Simulation summary

* Be$_{2}$KBO$_{3}$F$_{2}$ (#155): mBJ mean electron mass 0.69 electron masses
* β-sodium disulfide, -1.5% (11$\bar{2}$0) biaxial strain: SCAN mean electron mass 0.60 electron masses
* ordered Ge$_{0.125}$Si$_{0.875}$ (#8): PBEsol (remark: doubtful) mean electron mass 0.26 electron masses
* sodium peroxide (NaO) (#189): PBE mean electron mass 0.74 electron masses
* ScLuSi$_{2}$O$_{7}$ (#5), using the YLuSi$_{2}$O$_{7}$ cell parameters: PBE mean electron mass 2.72 electron masses
* Mg$_{5}$PbS$_{3}$Se$_{3}$ (#8), under 4 GPa pressure: r2SCAN mean electron mass 0.88 electron masses
* TiSiC2 (P3m1): PBE mean electron mass 0.75 electron masses
* ordered GeS$_{0.25}$Se$_{0.75}$ (#6), -1% (001) biaxial strain: rev-vdW-DF2 mean electron mass 0.23 electron masses
* Sc2TaVO8 (I-4), +3% biaxial strain in the (001) plane: r²SCAN+rVV10 mean electron mass 4.01 electron masses
* PbMgS$_{2}$ (#160): PBEsol mean electron mass 0.53 electron masses
* ordered Ge$_{0.5}$Si$_{0.5}$O$_{2}$ (#5), uniaxial strain ε = -1% along [001]: rSCAN mean electron mass 0.61 electron masses
* calcite-type gallium borate, +3% (10$\bar{1}$0) biaxial strain: mBJ mean electron mass 0.54 electron masses
* Sc$_{2}$InBN$_{4}$ (#8), +1.5% (010) biaxial strain: PBEsol mean electron mass 0.18 electron masses
* PbSnCs$_{2}$Cl$_{6}$ (#123), +1% (001) biaxial strain: PBE mean electron mass 0.24 electron masses
* ordered Mg$_{0.25}$Cd$_{0.75}$Se (#38): r2SCAN mean electron mass 0.13 electron masses
* Li2HfF6 (P-31m): PBEsol (remark: doubtful) mean electron mass 3.91 electron masses